DFT results

ZrAl3 (I4/mmm, tetragonal), free-standing (110) slab, 0.71 nm thick,, D0₂₃-type film of 5 atomic planes, Al termination on both sides, T = 300 K, I ∥ [1-10] by RPBE on rescaled r2SCAN geometries (remark: not checked against measurements) → G_ball/W 3.87 G₀/nm, G_ballistic/A 0.419 ×10¹⁵ S/m², ballistic conductance per unit area relative to bulk 0.992, conductivity relative to bulk at the same constant relaxation time 0.533
ZrSi2 (Cmcm), free-standing 1.1 nm thick (001) film, 6 atomic layers, 300 K, current along [1-10] by r2SCAN (remark: not checked against measurements) → G_ball/W (ΔEF = -0.2 eV) 5.25 G₀/nm, G_ball/W (ΔEF = -0.1 eV) 4.33 G₀/nm, G_ball/W (ΔEF = +0.1 eV) 3.99 G₀/nm, G_ball/W (ΔEF = +0.2 eV) 3.71 G₀/nm
WC (P-6m2), free-standing 1.28 nm thick (0001) film, 9 atomic layers, both faces W-terminated, with 6.8 N atoms/nm² adsorbed in an ordered layer on the top face, 300 K, current along [11-20] by r2SCAN (remark: not checked against measurements) → G_ball/W 7.39 G₀/nm, G_ballistic/A 0.448 ×10¹⁵ S/m², ballistic conductance per unit area relative to bulk 1.69, conductivity relative to bulk at the same constant relaxation time 1.38, ballistic conductance normalised by that of the bare film for the same transport direction 1.14
RhSi (Pnma), free-standing 1.28 nm thick (001) film, 16 atomic layers, both faces Si-terminated and cut 0.93 Å above the next Rh layer, 300 K, current along [100] by PBEsol on rescaled r2SCAN geometries (remark: not checked against measurements) → G_ball/W 3.02 G₀/nm, G_ballistic/A 0.184 ×10¹⁵ S/m², ballistic conductance per unit area relative to bulk 1.54, conductivity relative to bulk at the same constant relaxation time 1.70
TaN (Fm-3m), free-standing 0.66 nm thick (100) film, 3 atomic layers, 300 K, current along [001] by r2SCAN (remark: not checked against measurements) → G_ball/W (ΔEF = -0.2 eV) 11.5 G₀/nm, G_ball/W (ΔEF = -0.1 eV) 13.2 G₀/nm, G_ball/W (ΔEF = +0.1 eV) 13.9 G₀/nm, G_ball/W (ΔEF = +0.2 eV) 13.0 G₀/nm
TaP (I41md, tetragonal), free-standing (001) slab, 0.57 nm thick,, 4 atomic planes, different top and bottom terminations (top: Ta), ordered array of 9 Cl adatoms per nm² on the upper surface, at 300 K, current flow in the better-conducting in-plane ⟨100⟩ direction by PBEsol on rescaled r2SCAN geometries (remark: not checked against measurements) → G_ball/W 5.58 G₀/nm, G_ballistic/A 0.764 ×10¹⁵ S/m², ballistic conductance per unit area relative to bulk 15.0, conductivity relative to bulk at the same constant relaxation time 10.3
Al2Cu (I4/mcm, tetragonal), free-standing (101) slab, 0.75 nm thick,, 12 atomic layers, Al termination top and bottom, bulk-truncated d12(Al–Cu) = 0.34 Å, ordered Cl adatoms (4.3 nm⁻²) on the top face only, 300 K, I ∥ [010] by r2SCAN (remark: not checked against measurements) → G_ball/W (ΔEF = -0.2 eV) 5.43 G₀/nm, G_ball/W (ΔEF = -0.1 eV) 5.62 G₀/nm, G_ball/W (ΔEF = +0.1 eV) 6.28 G₀/nm, G_ball/W (ΔEF = +0.2 eV) 5.61 G₀/nm
AlOs (Pm-3m, cubic), free-standing (110) slab, 1.91 nm thick,, number of atomic layers: 9, T: 300 K, transport axis: [1-10] by PBEsol + non-self-consistent spin-orbit coupling on rescaled r2SCAN geometries (remark: not checked against measurements) → G_ball/W 20.1 G₀/nm, G_ballistic/A 0.818 ×10¹⁵ S/m², ballistic conductance per unit area relative to bulk 0.654, conductivity relative to bulk at the same constant relaxation time 0.497
Al3Pt2 (P-3m1, trigonal), free-standing (01-12) slab, 0.21 nm thick,, number of atomic layers: 3, T: 300 K, transport axis: [2-1-10] by RPBE on rescaled r2SCAN geometries (remark: not checked against measurements) → G_ball/W 3.66 G₀/nm, G_ballistic/A 1.32 ×10¹⁵ S/m², ballistic conductance per unit area relative to bulk 2.79, conductivity relative to bulk at the same constant relaxation time 3.25
VSi2 (P6222), free-standing 0.41 nm thick (10-11) film, 9 atomic layers, both faces Si-terminated and cut 0.60 Å above the next Si layer, 300 K, current along [11-2-3] by r2SCAN (remark: not checked against measurements; magnetic here, unlike the bulk, perhaps spuriously) → G_ball/W (ΔEF = -0.2 eV) 1.18 G₀/nm, G_ball/W (ΔEF = -0.1 eV) 1.61 G₀/nm, G_ball/W (ΔEF = +0.1 eV) 0.943 G₀/nm, G_ball/W (ΔEF = +0.2 eV) 0.975 G₀/nm
TiAl3 (I4/mmm, tetragonal), free-standing (112) slab, 1.37 nm thick,, D0₂₂ structure, 6 atomic layers, 300 K, current along [11-1] by r2SCAN (remark: not checked against measurements; magnetic here, unlike the bulk, perhaps spuriously; functionals differ widely on its moments) → G_ball/W (ΔEF = -0.2 eV) 7.19 G₀/nm, G_ball/W (ΔEF = -0.1 eV) 6.60 G₀/nm, G_ball/W (ΔEF = +0.1 eV) 5.21 G₀/nm, G_ball/W (ΔEF = +0.2 eV) 5.52 G₀/nm
Mo3Si (Pm-3n, cubic), free-standing (111) slab, 0.74 nm thick,, 11 atomic layers thick, Si-terminated top and bottom, current in the [1-21] direction at 300 K by RPBE on rescaled r2SCAN geometries (remark: not checked against measurements) → G_ball/W 3.24 G₀/nm, G_ballistic/A 0.336 ×10¹⁵ S/m², ballistic conductance per unit area relative to bulk 0.434, conductivity relative to bulk at the same constant relaxation time 0.116
WSi2 (I4/mmm, tetragonal), free-standing (001) slab, 3.12 nm thick,, [110] transport at 300 K, 24 atomic layers, two Si-terminated surfaces with an as-cut outer Si–W interlayer distance of 1.29 Å by RPBE on rescaled r2SCAN geometries (remark: not checked against measurements) → G_ball/W (ΔEF = -0.2 eV) 11.2 G₀/nm, G_ball/W (ΔEF = -0.1 eV) 9.37 G₀/nm, G_ball/W (ΔEF = +0.1 eV) 9.44 G₀/nm, G_ball/W (ΔEF = +0.2 eV) 11.5 G₀/nm
Al2Au (Fm-3m, cubic), free-standing (111) slab, 1.04 nm thick,, [10-1] transport at 300 K, 9 atomic layers, two Al-terminated surfaces with an as-cut outer Al–Au interlayer distance of 0.87 Å by PBEsol + non-self-consistent spin-orbit coupling on rescaled r2SCAN geometries (remark: not checked against measurements) → G_ball/W (ΔEF = -0.2 eV) 7.31 G₀/nm, G_ball/W (ΔEF = -0.1 eV) 7.23 G₀/nm, G_ball/W (ΔEF = +0.1 eV) 8.65 G₀/nm, G_ball/W (ΔEF = +0.2 eV) 6.96 G₀/nm
Al3Os2 (I4/mmm, tetragonal), free-standing (101) slab, 1.27 nm thick,, 21 atomic planes thick, aluminum outermost on each side, initially 0.59 Å from the aluminum plane beneath, conduction along [1-1-1] at 300 K by PBEsol on rescaled r2SCAN geometries (remark: not checked against measurements; functionals differ widely on its moments) → G_ball/W 4.90 G₀/nm, G_ballistic/A 0.298 ×10¹⁵ S/m², ballistic conductance per unit area relative to bulk 0.961, conductivity relative to bulk at the same constant relaxation time 0.665, G↑/(G↑ + G↓) in the ballistic limit (↑ = majority spin) 47 %
HfSi2 (Cmcm, orthorhombic), free-standing (001) slab, 1.09 nm thick,, number of atomic layers: 6, T: 300 K, transport axis: [100] by r2SCAN (remark: not checked against measurements) → G_ball/W 4.90 G₀/nm, G_ballistic/A 0.348 ×10¹⁵ S/m², ballistic conductance per unit area relative to bulk 0.952, conductivity relative to bulk at the same constant relaxation time 0.849
HfN (Fm-3m, cubic), free-standing (110) slab, 0.64 nm thick,, number of atomic layers: 4, T: 300 K, transport axis: [1-10] by RPBE on rescaled r2SCAN geometries (remark: not checked against measurements; functionals differ widely on its moments; another spin state competes) → G_ball/W 6.25 G₀/nm, G_ballistic/A 0.752 ×10¹⁵ S/m², ballistic conductance per unit area relative to bulk 0.665, conductivity relative to bulk at the same constant relaxation time 0.389, G↑/(G↑ + G↓) in the ballistic limit (↑ = majority spin) 62 %
Nb (Im-3m), free-standing 1.17 nm thick (110) film, 5 atomic layers, with 6.4 N atoms/nm² adsorbed in an ordered layer on the top face, 300 K, current along [1-1-1] by r2SCAN (remark: not checked against measurements; magnetic here, unlike the bulk, perhaps spuriously; functionals differ widely on its moments) → G_ball/W 14.4 G₀/nm, G_ballistic/A 0.953 ×10¹⁵ S/m², ballistic conductance per unit area relative to bulk 0.515, conductivity relative to bulk at the same constant relaxation time 0.340, G↑/(G↑ + G↓) in the ballistic limit (↑ = majority spin) 52 %, ballistic conductance normalised by that of the bare film for the same transport direction 0.700
Al3Ir (P63/mmc), free-standing 0.85 nm thick (11-20) film, 4 atomic layers, 300 K, current along [0001] by PBEsol + non-self-consistent spin-orbit coupling on rescaled r2SCAN geometries (remark: not checked against measurements) → G_ball/W 2.83 G₀/nm, G_ballistic/A 0.257 ×10¹⁵ S/m², ballistic conductance per unit area relative to bulk 0.678, conductivity relative to bulk at the same constant relaxation time 0.447
TiSi2 (Fddd, orthorhombic), free-standing (111) slab, 1.24 nm thick,, a < b < c setting, 20 atomic layers, Si-terminated on both faces with the cut 0.28 Å above the next Si layer, ordered O adlayer of 4.4 atoms/nm² on the top face, 300 K, current along [10-1] by PBEsol on rescaled r2SCAN geometries (remark: not checked against measurements; partly reconstructed from the ideal cut) → G_ball/W 5.73 G₀/nm, G_ballistic/A 0.359 ×10¹⁵ S/m², ballistic conductance per unit area relative to bulk 0.614, conductivity relative to bulk at the same constant relaxation time 0.315
OsSi (Pm-3m, cubic), free-standing (100) slab, 0.44 nm thick,, 3 atomic layers thick, Si-terminated top and bottom, current in the [010] direction at 300 K by RPBE on rescaled r2SCAN geometries (remark: not checked against measurements) → G_ball/W 4.72 G₀/nm, G_ballistic/A 0.820 ×10¹⁵ S/m², ballistic conductance per unit area relative to bulk 1.80, conductivity relative to bulk at the same constant relaxation time 0.932
NiSi (Pnma, orthorhombic), free-standing (001) slab, 1.11 nm thick,, 16 atomic layers, Si termination top and bottom, bulk-truncated d12(Si–Ni) = 0.59 Å, ordered N adatoms (5.9 nm⁻²) on the top face only, 300 K, I ∥ [100] by RPBE on rescaled r2SCAN geometries (remark: not checked against measurements) → G_ball/W 6.22 G₀/nm, G_ballistic/A 0.426 ×10¹⁵ S/m², ballistic conductance per unit area relative to bulk 0.668, conductivity relative to bulk at the same constant relaxation time 0.385, ballistic conductance normalised by that of the bare film for the same transport direction 1.02
Al3Ru2 (I4/mmm, tetragonal), free-standing (101) slab, 1.86 nm thick,, 31 atomic planes thick, aluminum outermost on each side, initially 0.58 Å from the aluminum plane beneath, conduction along [1-1-1] at 300 K by RPBE on rescaled r2SCAN geometries (remark: not checked against measurements) → G_ball/W 6.36 G₀/nm, G_ballistic/A 0.261 ×10¹⁵ S/m², ballistic conductance per unit area relative to bulk 0.811, conductivity relative to bulk at the same constant relaxation time 0.544
TaC (Fm-3m, cubic), free-standing (111) slab, 1.93 nm thick,, 15 atomic layers thick, Ta-terminated top and bottom, current in the [1-21] direction at 300 K by PBEsol on rescaled r2SCAN geometries (remark: not checked against measurements) → G_ball/W (ΔEF = -0.2 eV) 14.4 G₀/nm, G_ball/W (ΔEF = -0.1 eV) 14.8 G₀/nm, G_ball/W (ΔEF = +0.1 eV) 12.5 G₀/nm, G_ball/W (ΔEF = +0.2 eV) 13.0 G₀/nm